{"compound": "amorphous SiO2 with 4.1×10¹⁴ OH/cm²", "system": "reaction O-[C6H15Si]* + Ru(EtCp)2 → O-Ru(EtCp)* + [C6H15Si]EtCp (Ru(EtCp)2 = bis(ethylcyclopentadienyl)ruthenium) at a full inhibitor layer of butyl(dimethylamino)dimethylsilane (bound by SiMe2(nBu)(NMe2) + H* → SiC6H15* + C2H7N; 2.1 per nm²), less one molecule per cell,, 1.45 nm² cell", "method": "optB88-vdW//r²SCAN+rVV10", "remark": "not checked against measurements; a higher saddle may lie on the way; from a constrained structure, not a true saddle; one patch of a glass that a learned potential made; the slab has a lower form", "TS energy relative to separated reactants [eV]": 2.69, "ΔE‡ (from the adsorbed state) [eV]": 4.08}
{"compound": "non-crystalline Si3N4 with 4.3 surface NH2 and 4.3 surface NH per square nanometer", "system": "reaction [CHO2]* + Ru(tmm)(CO)3 → [CHO2]Ru(tmm)(CO)2* + CO (Ru(tmm)(CO)3 = tricarbonyl(trimethylenemethane)ruthenium) at a full inhibitor layer of HCOOH (bound by HCOOH + NH2* → CHO2* + NH3; 4.3 per nm²), less one molecule per cell,, 1.16 nm² cell", "method": "optB88-vdW//r²SCAN+rVV10", "remark": "not checked against measurements; its edge-sharing tetrahedra may be unusually reactive; one patch of a glass that a learned potential made; the slab has a lower form", "TS energy relative to separated reactants [eV]": 0.78, "ΔE‡ (from the adsorbed state) [eV]": 1.57, "reaction energy to the adsorbed products, relative to the separated reactants [eV]": 0.28, "reaction energy between isolated reactants and isolated products [eV]": 0.57}
{"compound": "clean ruthenium (0001) surface", "system": "reaction TiCl4 → TiCl3* + Cl* at a full inhibitor layer of acetic acid (bound by AcOH → C2H3O2* + ½ H2; 7.6 per nm²), 1.57 nm² cell", "method": "r²SCAN+rVV10", "remark": "not checked against measurements; the inhibitors move aside, over an unknown barrier", "TS energy relative to separated reactants [eV]": 1.46, "change in transition-state energy on inhibition, inhibited minus uninhibited, most favourable site on each surface [eV]": 4.79, "reaction energy to the adsorbed products, relative to the separated reactants [eV]": 0.54}
{"compound": "bare W(110)", "system": "reaction MoCl5 → MoCl4* + Cl* at a full inhibitor layer of dichlorodimethylsilane (bound by SiMe2Cl2 → SiC2H6* + 2 Cl*; 2.0 per nm²), less one molecule per cell,, 1.48 nm² cell", "method": "optB88-vdW//r²SCAN+rVV10", "remark": "not checked against measurements; from a constrained structure, not a true saddle; the inhibitors move aside, over an unknown barrier", "TS energy relative to separated reactants [eV]": -5.69, "ΔE‡ (from the adsorbed state) [eV]": 0.36, "change in transition-state energy on inhibition, inhibited minus uninhibited, most favourable site on each surface [eV]": 0.30}